Calculated properties

## Mg$_3$Sn (111) in #221, film 7.7 angstroms in thickness
DFT-PBEsol results
calculated VBM–CBM gap: 0.00 eV

## InAl5N6 in Cm
DFT-PBEsol results
volume per atom: 11.2 A^3/atom

## novgorodovaite (CaCH$_2$O$_3$Cl), $\mathrm{La_{Ca}}$, site fraction 1/4
DFT (r2SCAN) results
remark: doubtful
substitutional energy: -0.19 eV

## AlGaO$_6$W (100) in #113, film 6.9 angstroms in thickness
PBE0@PBE results
calculated VBM–CBM gap: 4.63 eV

## Al$_2$Cu$_2$Pt, (001)-oriented slab, ~13 Å thick ({110} of the parent tetragonal lattice), outermost Cu replaced by Co
DFT-PBE results
DOS within ~0.2 eV of E$_F$: 0.641 states/eV per atom
spin polarization P close to the Fermi level: -51.02 %
maximum local spin moment: 0.932 μ_B

## Pb$_3$S$_5$SeSn$_3$ in #8, neutral $\mathrm{S_{Pb}}$ (next to 6 S), 36-site supercell
DFT-PBEsol results
mean outward displacement of first-shell atoms from the defect site: 0.177 angstrom
maximum displacement of a host atom from its unrelaxed position: 0.620 angstrom

## ordered CdTe$_{0.25}$S$_{0.75}$ in #215
Stillinger-Weber (force field) results
bulk modulus K: 56 GPa

## ordered Si$_{0.5}$Ge$_{0.25}$Sn$_{0.25}$ in #156, $\mathrm{Bi_{Sn}}$ (site 2 of 2), site fraction 1/8
DFT-PBEsol results
remark: doubtful: it includes the strain energy of another functional's geometry
substitutional energy: 0.89 eV

## PtSe$_2$Te$_2$V in #8
PBE+D3(BJ) results
volume per atom: 21.8 A^3/atom

## Co$_2$Pd (10$\bar{1}$0) in #164, film 4.6 angstroms in thickness
DFT-PBE results
average nearest-neighbour interatomic distance: 2.386 angstrom
vertical distance between the film's topmost and bottommost nuclei: 3.167 angstrom
shortest interatomic contact: 2.282 angstrom

## Cu$_6$P$_5$Sr$_2$ in #139
PET-OMAD-S (machine-learned potential) results
formation enthalpy: -0.51 eV per atom

## TlBi2 in P6/mmm, Ag substituting for Tl, 1 in 12
DFT-PBE results
remark: doubtful
DOS within ~0.4 eV of E$_F$: 0.410 states/eV per atom